First-principles data

GdAu2Si2 (space group I4/mmm, tetragonal) was studied in r²SCAN, where its electronic density of states at the Fermi level N(E_F) equals 0.23 per eV per atom.
Within r2SCAN+rVV10, MgIn2Te4 (space group I-4, tetragonal) is found to have a Pugh's ratio B/G of 1.92, a compressional wave velocity of 3.01 km/s, a shear wave velocity of 1.67 km/s, a Debye-averaged speed of sound of 1.86 km/s, a Debye temperature of 169 K and a κ_L,min of 0.33 W/m-K.
C8H7BrO3 (space group C2/c, monoclinic) was studied in r2SCAN+rVV10, where its average QTAIM charge of C equals 0.32 e, its average QTAIM charge of H equals 0.16 e, its average QTAIM charge of O equals -1.20 e and its average QTAIM charge of Br equals -0.07 e.
Within r2SCAN+rVV10, La2CdCl8 (space group C2/m, monoclinic) is found to have an average QTAIM atomic volume of La of 20.1 Å3, an average QTAIM atomic volume of Cd of 16.2 Å3 and an average QTAIM atomic volume of Cl of 29.4 Å3.
Within r²SCAN, Y4In2O (space group I4/mmm, tetragonal) is found to have an E_f of -1.30 eV atom⁻¹.
Within r²SCAN, HfTa2AlC2 (space group P6_3/mmc, hexagonal) is found to have a wavelength of the reflectance dip of 450 nm and a reflectivity at the dip of 44 %.
Within r2SCAN+rVV10, the 119Sn Mössbauer spectrum of Sn4AsTe3 (space group P4/mmm) is found to have a mean IS (vs. CaSnO3 or SnO2) of 3.19 mm/s.
Within r²SCAN, SbP2O7 (space group P2_1/c, monoclinic) is found to have an E_f of -1.98 eV atom⁻¹.